## GeSn2N4 (P21/m, monoclinic)
LDA results
remark: doubtful
directional harmonic mean hole mass ⟨1/mh*⟩⁻¹: 3.917 m_0

## KAg2PS4 (I-42m, tetragonal), under an applied pressure of 2 GPa
PBEsol results
directional harmonic mean hole mass ⟨1/mh*⟩⁻¹: 0.460 m_0

## La2ZnSiO6 (P4/mmm, tetragonal)
PBEsol results
remark: doubtful
directional harmonic mean hole mass ⟨1/mh*⟩⁻¹: 0.657 m_0

## BaCaZr2O6 (P4/mmm, tetragonal), under an applied pressure of 3 GPa
PBE results
remark: doubtful
directional harmonic mean hole mass ⟨1/mh*⟩⁻¹: 1.266 m_0

## cubic CaHfO3
r²SCAN results
remark: doubtful
directional harmonic mean hole mass ⟨1/mh*⟩⁻¹: 1.310 m_0

## Na2TaNbO6 (R3), at 4 GPa
WC results
remark: doubtful
directional harmonic mean hole mass ⟨1/mh*⟩⁻¹: 4.787 m_0

## NaInO2 (R-3m, rhombohedral), (0001) biaxial strain, ε = +1.6%
GLLB-SC results
remark: doubtful
directional harmonic mean hole mass ⟨1/mh*⟩⁻¹: 2.620 m_0

## HfSn3S8, free-standing 2D crystal
LDA results
directional harmonic mean hole mass ⟨1/mh*⟩⁻¹: 0.347 m_0

## Bi2Sb4Se6Te3, sheet, +1.2% biaxial strain in its plane
GLLB-SC results
directional harmonic mean hole mass ⟨1/mh*⟩⁻¹: 1.014 m_0

## In3Al3PAs5 (Cm), -4.5% uniaxial strain along [001]
LDA results
directional harmonic mean hole mass ⟨1/mh*⟩⁻¹: 0.119 m_0

## ScCl3, free-standing 2D crystal, in the unit cell of FeCl3
PBE results
directional harmonic mean hole mass ⟨1/mh*⟩⁻¹: 0.772 m_0

## BaAl2ZrO6 (R32, rhombohedral)
PW91 results
directional harmonic mean hole mass ⟨1/mh*⟩⁻¹: 1.099 m_0

## InAl3P2As2 (R3m, rhombohedral), under an applied pressure of 2 GPa
PBEsol results
directional harmonic mean hole mass ⟨1/mh*⟩⁻¹: 0.278 m_0

## KCNTe (Pbcm, orthorhombic)
vdW-DF results
directional harmonic mean hole mass ⟨1/mh*⟩⁻¹: 1.797 m_0
shear modulus (VRH average): 5.57 GPa
aggregate Young's modulus Y (VRH): 14.71 GPa
Voigt-Reuss-Hill Poisson ratio ν_VRH: 0.321
longitudinal sound velocity vl (polycrystalline): 2.724 km s⁻¹

## Cs2GeSnCl6 (P4/mmm, tetragonal)
PBE results
directional harmonic mean hole mass ⟨1/mh*⟩⁻¹: 0.104 m_0

## dolomite-type SrB2SnO6
LDA results
directional harmonic mean hole mass ⟨1/mh*⟩⁻¹: 2.760 m_0

## GaP, (001) biaxial strain, ε = +1.2%
GLLB-SC results
directional harmonic mean hole mass ⟨1/mh*⟩⁻¹: 0.222 m_0
lab value: unstrained GaP (F-43m): hole mass 0.6 m_e (weighted average)

## Cd5SeTe4 (Imm2, orthorhombic)
TPSS results
directional harmonic mean hole mass ⟨1/mh*⟩⁻¹: 0.183 m_0

## AlInGa2O6 (P-3m1, trigonal), (0001) biaxial strain, ε = +1%
PBEsol results
remark: doubtful
directional harmonic mean hole mass ⟨1/mh*⟩⁻¹: 1.917 m_0

## CdInAlO4 (R3m, rhombohedral)
r²SCAN results
directional harmonic mean hole mass ⟨1/mh*⟩⁻¹: 2.753 m_0

## Hf2ZrSi3N8 (P1, triclinic)
optB88-vdW results
directional harmonic mean hole mass ⟨1/mh*⟩⁻¹: 1.540 m_0

## Ba2CaTi3O9 (P-3m1)
LDA results
remark: doubtful
directional harmonic mean hole mass ⟨1/mh*⟩⁻¹: 1.153 m_0

## B4PN3 (P-43m, cubic)
PBE results
directional harmonic mean hole mass ⟨1/mh*⟩⁻¹: 0.428 m_0
shear modulus (VRH average): 261.2 GPa
aggregate Young's modulus Y (VRH): 596.6 GPa
elastic constant C11: 566.2 GPa
elastic constant C12: 133.4 GPa

## InGaAl4N6 (Cm, monoclinic)
PBE results
directional harmonic mean hole mass ⟨1/mh*⟩⁻¹: 0.748 m_0